amorphous Ga-Zn oxide (Ga:Zn = 1:5), Zn atom (neighbours O at 1.93, 1.99, 2.03 and 2.05 Å; nearest metal Zn at 2.79 Å; 2.67 Å from the defect) at an O vacancy holding one H (charge 0; as H on metal; the missing O was bonded to 1 Ga and 2 Zn; nearest metals Zn at 1.8 Å, Zn at 2.1 Å, Zn at 2.7 Å, Ga at 2.7 Å and Zn at 2.8 Å) by HSE06 on r²SCAN geometries (remark: not checked against measurements; a learned potential made the glass; the isotropic part lacks core polarization; this form is never the stable one in HSE06) -> isotropic ⁶⁷Zn hyperfine coupling 14.5 MHz, principal ⁶⁷Zn hyperfine value (smallest in size) 13.5 MHz, principal ⁶⁷Zn hyperfine value (middle in size) 14.4 MHz, principal ⁶⁷Zn hyperfine value (largest in size) 15.5 MHz
a-InGaZnO₄ model prepared by cooling at 270 K/ps, Zn atom (neighbours O at 1.80, 1.92 and 2.01 Å; nearest metal Ga at 3.08 Å; 2.19 Å from the defect) at an O vacancy with one H 3.7 Å away (charge 0; as H on metal; the missing O was bonded to 2 In and 1 Ga; the metals nearest to the vacant site are In at 2.0 Å, Zn at 2.2 Å, Zn at 2.6 Å, Zn at 2.7 Å and Ga at 2.9 Å) by HSE06 on r²SCAN geometries (remark: not checked against measurements; a learned potential made the glass; it may ionize in a larger cell; the isotropic part lacks core polarization) -> isotropic ⁶⁷Zn hyperfine coupling -0.7 MHz, principal ⁶⁷Zn hyperfine value (smallest in size) -1.5 MHz, principal ⁶⁷Zn hyperfine value (middle in size) 2.4 MHz, principal ⁶⁷Zn hyperfine value (largest in size) -3.2 MHz
amorphous Ga-Zn oxide (Ga:Zn = 2:1), Zn atom (neighbours O at 1.95, 1.96, 2.03 and 2.46 Å; nearest metal Zn at 3.01 Å; 2.07 Å from the defect) at an O vacancy with one H 3.0 Å away (charge 0; as H on metal; the missing O was bonded to 2 Ga and 2 Zn; the metals nearest to the vacant site are Ga at 1.9 Å, Zn at 2.1 Å, Ga at 2.1 Å, Zn at 3.2 Å and Ga at 3.2 Å) by r²SCAN (remark: not checked against measurements; a learned potential made the glass; the isotropic part lacks core polarization; this form is never the stable one in HSE06) -> isotropic ⁶⁷Zn hyperfine coupling 53.2 MHz, principal ⁶⁷Zn hyperfine value (smallest in size) 50.1 MHz, principal ⁶⁷Zn hyperfine value (middle in size) 50.5 MHz, principal ⁶⁷Zn hyperfine value (largest in size) 59.0 MHz
amorphous In-Ga-Zn oxide (In:Ga:Zn = 5:1:3), Zn atom (neighbours O at 1.91, 1.98, 1.99 and 2.32 Å; nearest metal Ga at 2.91 Å; 4.74 Å from the defect) at an O vacancy with one H 2.4 Å away (charge 0; as H on metal; the missing O was bonded to 2 In, 1 Ga and 1 Zn; the metals nearest to the vacant site are In at 2.0 Å, In at 2.0 Å, In at 2.6 Å, In at 3.3 Å and Ga at 3.5 Å) by HSE06 on r²SCAN geometries (remark: not checked against measurements; a learned potential made the glass; the structure isn't a minimum in HSE06; it may ionize in a larger cell; the isotropic part lacks core polarization; this form is never the stable one in HSE06) -> isotropic ⁶⁷Zn hyperfine coupling 37.7 MHz, principal ⁶⁷Zn hyperfine value (smallest in size) 37.1 MHz, principal ⁶⁷Zn hyperfine value (middle in size) 37.1 MHz, principal ⁶⁷Zn hyperfine value (largest in size) 39.0 MHz
amorphous 4:1:1 indium-gallium-zinc oxide, Zn atom (neighbours O at 1.88, 1.90 and 2.05 Å; nearest metal In at 2.90 Å; 1.92 Å from the defect) at an O vacancy with one H 3.5 Å away (charge 0; as H on metal; the missing O was bonded to 2 In, 1 Ga and 1 Zn; the metals nearest to the vacant site are Zn at 1.9 Å, In at 1.9 Å, Zn at 2.7 Å, In at 2.7 Å and In at 3.5 Å) by LAK on r²SCAN geometries (remark: not checked against measurements; a learned potential made the glass; it may ionize in a larger cell; the isotropic part lacks core polarization; this form is never the stable one in HSE06) -> isotropic ⁶⁷Zn hyperfine coupling 216 MHz, principal ⁶⁷Zn hyperfine value (smallest in size) 203 MHz, principal ⁶⁷Zn hyperfine value (middle in size) 208 MHz, principal ⁶⁷Zn hyperfine value (largest in size) 236 MHz
amorphous Ga-Zn oxide (Ga:Zn = 1:2), Zn atom (neighbours O at 1.90, 1.93 and 1.99 Å; H at 1.71 Å; nearest metal Zn at 2.90 Å; 1.71 Å from the defect) at an O vacancy holding one H (charge 0; as H on metal; the missing O was bonded to 1 Ga and 2 Zn; nearest metals Zn at 1.7 Å, Ga at 1.9 Å, Zn at 2.3 Å, Zn at 3.2 Å and Zn at 3.4 Å) by LAK on r²SCAN geometries (remark: not checked against measurements; a learned potential made the glass; it may ionize in a larger cell; the isotropic part lacks core polarization; this form is never the stable one in HSE06) -> isotropic ⁶⁷Zn hyperfine coupling 42.4 MHz, principal ⁶⁷Zn hyperfine value (smallest in size) 38.2 MHz, principal ⁶⁷Zn hyperfine value (middle in size) 39.6 MHz, principal ⁶⁷Zn hyperfine value (largest in size) 49.4 MHz
amorphous 1:1:2 indium-gallium-zinc oxide, Zn atom (neighbours O at 1.96 and 2.01 Å; H at 1.63 Å; nearest metal Zn at 2.64 Å; 1.63 Å from the defect) at an O vacancy with one H 2.1 Å away (charge 0; as H on metal; the missing O was bonded to 1 In, 1 Ga and 2 Zn; the metals nearest to the vacant site are Zn at 1.6 Å, Zn at 1.9 Å, In at 2.2 Å, Ga at 3.0 Å and Ga at 3.5 Å) by r²SCAN (remark: not checked against measurements; a learned potential made the glass; it may ionize in a larger cell; the isotropic part lacks core polarization; this form is never the stable one in HSE06) -> isotropic ⁶⁷Zn hyperfine coupling 159 MHz, principal ⁶⁷Zn hyperfine value (smallest in size) 147 MHz, principal ⁶⁷Zn hyperfine value (middle in size) 148 MHz, principal ⁶⁷Zn hyperfine value (largest in size) 183 MHz
amorphous indium zinc oxide with an atomic In:Zn ratio of 1:3, Zn atom (neighbours O at 1.93, 1.94 and 2.00 Å; H at 1.61 Å; nearest metal Zn at 2.51 Å; 1.61 Å from the defect) at an O vacancy holding one H (charge 0; as H on metal; the missing O was bonded to 1 In and 3 Zn; nearest metals Zn at 1.6 Å, In at 2.1 Å, Zn at 2.1 Å, Zn at 2.1 Å and Zn at 3.1 Å) by r²SCAN (remark: not checked against measurements; a learned potential made the glass; it may ionize in a larger cell; the isotropic part lacks core polarization; this form is never the stable one in HSE06) -> isotropic ⁶⁷Zn hyperfine coupling 20.0 MHz, principal ⁶⁷Zn hyperfine value (smallest in size) 16.2 MHz, principal ⁶⁷Zn hyperfine value (middle in size) 18.6 MHz, principal ⁶⁷Zn hyperfine value (largest in size) 25.0 MHz
amorphous 1:1:4 indium-gallium-zinc oxide, Zn atom (neighbours O at 1.89, 1.92 and 2.05 Å; nearest metal Ga at 2.87 Å; 2.05 Å from the defect) at an O vacancy with one H 2.5 Å away (charge 0; as H on metal; the missing O was bonded to 1 In, 1 Ga and 2 Zn; the metals nearest to the vacant site are Ga at 1.8 Å, Zn at 2.1 Å, In at 2.4 Å, Zn at 2.5 Å and Ga at 3.3 Å) by HSE06 on r²SCAN geometries (remark: not checked against measurements; a learned potential made the glass; the isotropic part lacks core polarization; this form is never the stable one in HSE06) -> isotropic ⁶⁷Zn hyperfine coupling 61.7 MHz, principal ⁶⁷Zn hyperfine value (smallest in size) 52.5 MHz, principal ⁶⁷Zn hyperfine value (middle in size) 56.4 MHz, principal ⁶⁷Zn hyperfine value (largest in size) 76.2 MHz
amorphous indium zinc oxide with an atomic In:Zn ratio of 1:5, Zn atom (neighbours O at 1.95, 1.96, 1.99 and 2.05 Å; nearest metal Zn at 2.82 Å; 4.84 Å from the defect) at an O vacancy with one H 3.3 Å away (charge 0; as H on metal; the missing O was bonded to 4 Zn; the metals nearest to the vacant site are In at 1.8 Å, Zn at 2.0 Å, Zn at 2.1 Å, In at 2.5 Å and Zn at 3.4 Å) by LAK on r²SCAN geometries (remark: not checked against measurements; a learned potential made the glass; it may ionize in a larger cell; the isotropic part lacks core polarization; this form is never the stable one in HSE06) -> isotropic ⁶⁷Zn hyperfine coupling 13.1 MHz, principal ⁶⁷Zn hyperfine value (smallest in size) 12.2 MHz, principal ⁶⁷Zn hyperfine value (middle in size) 12.5 MHz, principal ⁶⁷Zn hyperfine value (largest in size) 14.7 MHz
amorphous 3:1:1 indium-gallium-zinc oxide, Zn atom (neighbours O at 1.94, 1.99 and 2.00 Å; H at 1.74 Å; nearest metal In at 2.85 Å; 1.74 Å from the defect) at an O vacancy holding one H (charge 0; as H on metal; the missing O was bonded to 2 In and 1 Zn; nearest metals In at 1.9 Å, Zn at 2.0 Å, In at 2.5 Å, Ga at 3.3 Å and In at 3.5 Å) by LAK on r²SCAN geometries (remark: not checked against measurements; a learned potential made the glass; it may ionize in a larger cell; the isotropic part lacks core polarization; this form is never the stable one in HSE06) -> isotropic ⁶⁷Zn hyperfine coupling -13.1 MHz, principal ⁶⁷Zn hyperfine value (smallest in size) -7.8 MHz, principal ⁶⁷Zn hyperfine value (middle in size) -13.8 MHz, principal ⁶⁷Zn hyperfine value (largest in size) -17.8 MHz
amorphous In-Ga-Zn oxide (In:Ga:Zn = 5:1:6), Zn atom (neighbours O at 1.93, 1.96, 2.02 and 2.07 Å; nearest metal In at 2.86 Å; 4.72 Å from the defect) at an O vacancy with one H 2.4 Å away (charge 0; as H on metal; the missing O was bonded to 2 In and 2 Zn; the metals nearest to the vacant site are In at 1.8 Å, In at 2.0 Å, In at 2.5 Å, Zn at 2.5 Å and Zn at 2.8 Å) by HSE06 on r²SCAN geometries (remark: not checked against measurements; a learned potential made the glass; it may ionize in a larger cell; the isotropic part lacks core polarization; this form is never the stable one in HSE06) -> isotropic ⁶⁷Zn hyperfine coupling 13.7 MHz, principal ⁶⁷Zn hyperfine value (smallest in size) 13.0 MHz, principal ⁶⁷Zn hyperfine value (middle in size) 13.2 MHz, principal ⁶⁷Zn hyperfine value (largest in size) 14.9 MHz